Computed values

When the band of the C-H stretch of CH bonded to two C and Ru (the higher in wavenumber of 2 such; 2 modes per cell) at the reacting site after the step Ru(chd)(CO)3 → Ru(chd)(CO)2* + CO (chd = 1,3-cyclohexadiene) on β-Si$_{3}$N$_{4}$(0001) with 6.0 NH$_{2}$/nm² and 6.0 NH/nm² (cell area 1.5 nm²) is calculated with r²SCAN+rVV10 (remark: not checked against measurements; the product may have lower forms), the infrared intensity per cell for polarization perpendicular to the surface is 18 km/mol.

When the recoil ejection of TiO from the surface of O-modified TiN(100) (N → 2 O, 1.4 per nm²), initially bare (collective outward surface-normal recoil of 12.45 eV on TiO with its co-shared ligands, 4 Ti-N and 4 O-Ti substrate bonds, Ti 2.24 Å below the highest atom, 0.71 nm² cell, 0 K, one trajectory) is calculated with r²SCAN molecular dynamics, the outward normal displacement Δz of TiO at 110.07 fs is 3.51 Å, the outward normal displacement Δz of TiO at 145.52 fs is 4.01 Å and the outward normal displacement Δz of TiO at 192.21 fs is 4.52 Å.

We ran binary-encounter-Bethe (BEB) theory on Hartree-Fock orbitals with an ωB97M-V threshold on gaseous Se(NHMe)(NEtMe) (name: (ethylmethylamido)(methylamido)selenium) (remark: not checked against measurements) and found that its total ionization cross section at an incident electron energy of 10 eV is 0.563 Å², its total ionization cross section at an incident electron energy of 12 eV is 1.45 Å², its total ionization cross section at an incident electron energy of 15 eV is 3.23 Å², its total ionization cross section at an incident electron energy of 20 eV is 7.27 Å², its total ionization cross section at an incident electron energy of 30 eV is 13.4 Å² and its total ionization cross section at an incident electron energy of 50 eV is 18.4 Å².

When CHOH on CH$_{2}$CHCH$_{2}$/Rh(211) at a precoverage of 2.8 CH$_{2}$CHCH$_{2}$/nm² (surface cell area 1.07 nm²) is calculated with rev-vdW-DF2 (remark: this method missed its lab check on clean surfaces), the ΔE$_{f}$ (vs. CH$_{4}$(g), H$_{2}$O(g), H$_{2}$(g)) is 1.17 eV.

When Pd on In's site in bixbyite In2O3 in Ia-3 (on the In site with 6 O neighbours at a mean 2.18 Å, net spin 0 μB at charge +1 and 1 μB at charge 0) is calculated with r2SCAN meta-GGA (remark: one charge would lose its carrier to a band; the host also self-traps holes; such values missed their lab check), the photoluminescence linewidth at 0 K for recombination of a valence-band hole with the defect in charge state 0 is 0.48 eV.

When gaseous cyclo[C(CHCHO)CHCHCHCH] is calculated with PBE0-D3(BJ), the magnitude of the electric dipole moment, μ is 3.41 D, the HOMO eigenvalue is -6.96 eV, the calculated HOMO–LUMO energy gap is 3.88 eV, the zero-point vibrational energy is 284.2 kJ mol⁻¹ and the entropy S°(T) at T = 298 K is 343 J/(mol K).

We ran r²SCAN ΔSCF on an O atom (bonded to 3 W at 2.06 to 2.35 Å and 1 Hf at 2.06 Å; 2.6 Å from the defect's centre; 1.4 Å outside the electrode's outer plane) at interstitial O (1.3 Å outside the electrode's outer plane) in a stack of amorphous HfO2 between W(110) electrodes with 6.2 more O per nm² (remark: atoms' shifts narrowly missed their lab check; one small model of the interface; the stack has a lower, rebuilt form; includes a wider rearrangement of the stack) and found that its E$_{B}$(O 1s, with defect) − E$_{B}$(O 1s, same atom without defect) is 0.53 eV.

When a Pca2_1 Hf$_{0.5}$Zr$_{0.5}$O$_{2}$(001) ferroelectric capacitor with Si-terminated CoSi$_{2}$(001) electrodes under short-circuit boundary conditions (abrupt-interface monodomain model, ordered alloy, film thickness of 10 cation sheets, CoSi$_{2}$ in the fluorite structure epitaxially strained to the film, P vs. cubic fluorite) is calculated with r²SCAN+rVV10 (remark: this method missed its lab check; the electrode is strained by up to 5.1%; includes any change in the interface's bonding), the ferroelectric modulation of the electron barrier height (polarisation away from minus towards the electrode) is -0.01 eV and the effective electrode screening length (λ$_{eff}$) is -0.001 Å.

We ran r²SCAN+rVV10//rev-vdW-DF2 on WOF$_{4}$* dissociation to WF$_{4}$* + O* on the (112) face of Si-terminated tetragonal WSi$_{2}$ carrying 3.2 N(CH$_{3}$)$_{2}$ per nm² (surface cell area 1.24 nm²) (remark: the same calculation in rev-vdW-DF2 missed its lab check on clean surfaces' barriers; the barrier may be too high, as the path starts above the reactants' lowest state; the surface itself rearranges; a lower path, on which other bonds change too, may exist; only an estimate, as no saddle converged; the clean surface's value is doubtful; further bonds break past the saddle) and found that its change in transition-state energy from the clean surface, with both energies relative to the gas is -0.84 eV.

When a P-site vacancy close to the HfO$_{2}$/InP(001) interface (In-terminated substrate) (InP side of interface 1 (upper cation-terminated (001) face, against HfO$_{2}$), 8.0 Å deep, coordinated by 4 In) is calculated with HSE06 hybrid DFT (remark: one site in one model; not converged with the cell's size; this method missed its lab check; includes rebonding), the offset ΔQ of the potential energy minima in the configuration coordinate diagram, +3/+1 is 16.7 amu^½ Å.

When a C atom (in CH4Si; bonded to 3 H and Si) of the adsorbed product of the step O-H* + O-SiH2Me* → (O)2SiHMe* + H2 (earlier: SiH3Me binds at O-H and loses H as H2) on a-SiO$_{2}$ with OH coverage of 4.1 nm⁻² (areal coverage of 0.69 per square nanometer) is calculated with PBEsol ΔSCF on r²SCAN+rVV10 geometries (remark: its lab check passed, but had no case like this; one small patch, and a learned potential made the glass; the surface is metastable, as it has a lower form; the product may have lower forms), the C 1s core-level binding energy (CLBE, from the surface's pre-adsorption vacuum level, aligned to one measured peak) is 290.35 eV.

We ran r2SCAN meta-GGA on CoAl in Pm-3m (under a constant hydrostatic tension of 2 GPa, in tension along [111], other stresses relaxed, stress and strain counted from the hydrostatic state) (remark: run without spin, though a magnetic state lies lower at the highest stress) and found that its effective elastic modulus of the slowest sound wave at tensile strain ε = 20% is 19.0 GPa.

We ran r2SCAN meta-GGA on a vacancy of O next to a vacancy of Si in Si2N2O in Cmc21 (in its lowest form at each charge) (remark: the supercell may bias an open shell's anisotropy; not checked against measurements) and found that its rate of change of the formation energy with equibiaxial tensile strain in (001), charge -1, Fermi level at the top of the valence band is -116 meV/% and its dE_f/dε (uniaxial stress ∥ [100], tensile ε > 0, q = -1, E$_{F}$ = E$_{VBM}$) is 1 meV/%.

When F$_{O}$–Al$_{Zr}$ in ordered Hf$_{0.5}$Zr$_{0.5}$O$_{2}$ in Pc (chemically ordered alloy, most stable configuration at every charge state) is calculated with HSE06 hybrid DFT (remark: the supercell may bias an open shell's anisotropy; not checked against measurements), the formation energy relative to the unstrained crystal at -1.5% hydrostatic volume strain, charge -1, Fermi energy at the valence band edge is -3 meV, the formation energy relative to the unstrained crystal at +1.5% hydrostatic volume strain, charge -1, Fermi energy at the valence band edge is -8 meV, the E$_{form}$(ε$_{biax}$ = -2%) − E$_{form}$(ε$_{biax}$ = 0), (001) plane, q = -1, E$_{F}$ = E$_{V}$ is -112 meV, the E$_{form}$(ε$_{biax}$ = +2%) − E$_{form}$(ε$_{biax}$ = 0), (001) plane, q = -1, E$_{F}$ = E$_{V}$ is -19 meV, the strain-induced shift in formation energy for charge state q = -1 with E$_{F}$ at the valence band maximum, uniaxial stress along [100], ε = -1% is -14 meV and the strain-induced shift in formation energy for charge state q = -1 with E$_{F}$ at the valence band maximum, uniaxial stress along [100], ε = +1% is 0 meV.

When v$_{Y}$ in C-type yttrium oxide (6-coordinate Y site, mean Y–O bond length 2.28 Å, spin-only moments 1 μB (charge 0) and 0 μB (charge -1)) is calculated with HISS (remark: one charge is never the lowest (negative U); the host also self-traps holes; such values missed their lab check), the vertical emission energy for radiative capture of a hole by the defect in charge state -1 is 0.87 eV and the vertical optical ionization energy, hole to the valence band, initial charge state 0 is 4.26 eV.

We ran r²SCAN+rVV10 on a surface Ti atom (bonded to 5 O, and to Cl of the adsorbate; 1.6 Å below the adsorbate-free surface's top heavy atom; one of 3 alike) beside intact adsorbed HfCl4 on hydroxylated anatase TiO$_{2}$(001) slab with 4.7 terminally bound OH per nm² of surface (areal coverage of 0.78 per square nanometer) (remark: the real surface's full reconstruction is left out) and found that its length of the shortest titanium–oxygen bond is 1.85 Å, its max. Ti-O bond distance is 1.97 Å and its surface–adsorbate Ti–Cl bond length is 2.65 Å.

When a surface Al atom (bonded to 9 Al, and to B of the adsorbate; level with the adsorbate-free surface's top heavy atom; one of 2 alike) beside the adsorbed product of the step BH3 → BH2* + H* on bare Al(111) slab (areal coverage of 0.91 per square nanometer) is calculated with RPBE ΔSCF on r²SCAN+rVV10 geometries (remark: its lab check passed, but had no case like this; the product may have lower forms), the Al 2p3/2 binding energy (referenced to the Fermi level, calibrated to one measured line) is 72.87 eV and the Al 2p3/2 relative binding energy (substrate line set to zero) is 0.23 eV.

When Sc$_{Hf}$–C$_{O}$ in monoclinic hafnium oxide in P2$_{1}$/c (charge +1, spin 1, on the O site with 3 Hf at a mean 2.08 Å, about C1 symmetry, nucleus: Hf with 7 O at 2.03 to 2.32 Å, 3.16 Å from the atom with the most spin) is calculated with r²SCAN on HSE06 geometries (remark: the ground state is unsure; the isotropic part lacks core polarization), the ¹⁷⁷Hf isotropic hyperfine parameter a$_{iso}$ is 16.8 MHz and the ¹⁷⁷Hf dipolar HFC A$_{dip}$ (A∥ = A$_{iso}$ + 2A_dip) is 1.08 MHz.

We ran RPBE//r²SCAN+rVV10 on the etch step H(g) → H (on its neighbour Si), with the surface's Si-Si parted (the first reaction of H• near the Si-Si back bond of (*Ge)(*GeCl)(*Si)SiCl) on Si$_{0.5}$Ge$_{0.5}$(100)-(2×1) surface, each dimer atom capped by one Cl (1.22 nm² surface cell) (remark: not checked against measurements; one random arrangement of the alloy) and found that its adsorption energy before reaction (negative if bound) is 0.08 eV and its reaction energy relative to the separated reactants is -0.81 eV.

When a Ga atom (bonded to 3 N at 1.86 to 1.87 Å; 2.4 Å from the defect's centre; 6.0 Å into the GaN from the interface at the Ga face (0001) of GaN) at an N vacancy (charge +3; 6.2 Å into the GaN from the interface at the N face (000-1) of GaN) in a stack of pseudomorphic Al$_{0.25}$Ga$_{0.75}$N/GaN(0001) is calculated with PBEsol ΔSCF on HSE06 geometries (remark: atoms' shifts narrowly missed their lab check; one small model of the interface; the alloy is an ordered stand-in; a final state kept from drawing electrons into an empty level), the Ga 2p core-level shift relative to the mean binding energy inside defect-free GaN is 1.70 eV, the initial-state part of ΔE$_{B}$(Ga 2p) w.r.t. the mean E$_{B}$ of interior sites in GaN with the defect absent is 1.94 eV and the Ga 2p final-state shift vs. the average peak position in the interior of the pristine GaN is -0.24 eV.

When Ga$_{Si}$–Ga$_{Si}$ in diamond cubic silicon in Fd$\bar{3}$m (total magnetic moment 1 μB for q = -1 and 0 μB for q = -2) is calculated with HISS (remark: the pair isn't bound at some charges; such values missed their lab check), the photoluminescence linewidth at 0 K for recombination of a valence-band hole with the defect in charge state -2 is 0.18 eV.

We ran r²SCAN+rVV10 on initially bare Nb(110), after adsorbing 3.3 O per nm² (0.92 nm² cell) (remark: from a provisional projection) and found that its baseline mean ICOHP per surviving Nb–Nb back bond, prior to modification, surface Nb that goes on to bond 1 added O is -2.13 eV and its mean ICOHP of the intact Nb–Nb back bonds after modification, for surface Nb bonded to 1 added O is -1.90 eV.

When the reaction AsH3(g) + Cl* → AsH2* + HCl(g) (exchange with a surface group; the two bonds swap partners) at a surface Ge atom on Cl-terminated Ge(110) (1.36 nm² surface cell) is calculated with HSE06-D3(BJ)//r²SCAN+rVV10 (remark: not checked against measurements; includes the strain of a crowded layer), the adsorption energy before reaction (negative if bound) is -0.20 eV, the overall reaction energy, from separated reactants to separated products is -0.23 eV, the reaction energy to the adsorbed product state, referenced to the separated reactants, before desorption is -0.46 eV and the E$_{des}$ (product) is 0.23 eV.

When an In atom (neighbours O at 2.10, 2.11, 2.17, 2.18, 2.19 and 2.21 Å; nearest metal Ga at 3.12 Å; 2.53 Å from the defect) at interstitial H (charge +1; as a hydroxyl; nearest metals In at 2.5 Å, Ga at 2.7 Å, In at 2.7 Å, In at 2.8 Å and Ga at 2.9 Å) in amorphous indium-gallium oxide (1:1 In:Ga) is calculated with r2SCAN meta-GGA (remark: such values missed their lab check, which had only other elements; a learned potential made the glass), the ¹¹⁵In NMR quadrupolar coupling parameter C_Q is 106 MHz and the asymmetry parameter of the nuclear quadrupole interaction is 0.67.

We ran ωB97X-D3(BJ) on gaseous PdCpH⁻ (doublet, anion of: (cyclopentadienyl)hydridopalladium) and found that its center-to-ligand d$_{min}$(Pd–C) is 2.442 Å, its longest centre–ligand distance r$_{max}$(Pd–C) is 2.668 Å, its distance between the central Pd atom and a coordinating H atom is 1.606 Å and its Cg–Pd–H angle (Cg = Cp ring centroid) is 146 degrees.

We ran binary-encounter-Bethe (BEB) theory on G0W0 levels//ωB97X-D3(BJ) on gaseous BF3(thf) (name: trifluoro(tetrahydrofuran)boron) (remark: not checked against measurements) and found that its total ionization cross section at an incident electron energy of 15 eV is 0.516 Å², its total ionization cross section at an incident electron energy of 20 eV is 3.23 Å², its total ionization cross section at an incident electron energy of 30 eV is 8.55 Å², its total ionization cross section at an incident electron energy of 50 eV is 13.9 Å², its total ionization cross section at an incident electron energy of 70 eV is 15.8 Å² and its total ionization cross section at an incident electron energy of 100 eV is 16.3 Å².

When cobalt segregated at the Ir(111)∥N-terminated wz-AlN(000$\bar{1}$) coincidence interface (0.77 nm² of interface per solute atom, surface cell ratio 4:3, relative rotation 30°, residual AlN strain 1% / 1%) is calculated with r2SCAN meta-GGA (remark: this method missed its lab check; an idealized interface, with no sites tried inside the AlN; the fracture surfaces are metastable), the Rice-Wang strengthening energy per solute atom (positive = strengthening, negative = embrittling), solute remaining on the Ir surface is -1.54 eV and the work of separation with solute minus that without, per area (solute on the Ir side of the fracture) is -0.32 J m⁻².

When Ru$_{Si}$ in zincblende silicon carbide (total magnetic moment 1 μB for q = +1 and 0 μB for q = 0) is calculated with r2SCAN meta-GGA (remark: such values missed their lab check), the PL band width W(0 K) for electron capture by the +1 state is 0.33 eV.

We ran DLPNO-CCSD(T)/CBS//B3LYP-D4 plus ωB97M-V/SMD solvation on the aqueous oxidation of the Si-P bond of SiH2(OH)-PH2 (a cluster model of phosphorus-doped silicon) by H2O2 with F⁻ (3 further explicit waters, etchant at 1 mol/L, its parts already together, an alternative to the lowest path found, multistep oxidation) (remark: this method missed its lab check) and found that its ΔG‡ at 25 °C (maximum rise in G from the reactants or any prior minimum) is 66.7 kJ mol⁻¹.

We ran TASK on r²SCAN geometries on heavily doped GaP (F-43m) with 1.56% substitution of P by Ge ([Ge] = 3.9×10²⁰ cm⁻³) (periodic dopants in the neutral charge state, lattice vectors of the r2SCAN-relaxed undoped host, spin-orbit effects omitted) (remark: not checked against measurements; one dopant per cell can't show mixed charge states) and found that its number of delocalised holes introduced per dopant is 1.

When La/V-codoped ZrO$_{2}$ in the antipolar Pbca phase, 6.25 cation% La and 6.25 cation% V (relaxed lattice parameters and positions (zero stress), one Zr$_{28}$La$_{2}$V$_{2}$O$_{64}$ SQS, no configurational averaging) is calculated with HSE06 on r²SCAN+rVV10 geometries (remark: not checked against measurements), the calculated E$_{gap}$ (counting any defect levels) is 3.0 eV.

When the reaction Ti(CH3)2Cp2* → Ti(CH2)(CH3)Cp2* + H* on Si-terminated C54-TiSi2(111) precovered with 13.2 H per nm² (surface cell area 1.82 nm²) is calculated with harmonic transition-state theory on r²SCAN+rVV10//rev-vdW-DF2 (remark: the same calculation in rev-vdW-DF2 missed its lab check on clean surfaces' barriers; the surface itself rearranges; the layer rearranges into a lower form than its reference; the layer has a lower arrangement that the search missed; the barrier may be too high, as the path starts above the reactants' lowest state; counts from the reactant's rearranged layer; the top may be too high, as its layer is in a higher form than the reactant's; the search may have missed a lower arrangement of the layer; may include a further rebuilding of the surface; only an estimate, as no saddle converged; may be too fast, as any rise to the separated fragments isn't counted), the log10(k$_{f}$/s⁻¹) at 200 °C is -8.9, the log10(k$_{f}$/s⁻¹) at 300 °C is -5.2 and the log10(k$_{f}$/s⁻¹) at 400 °C is -2.5.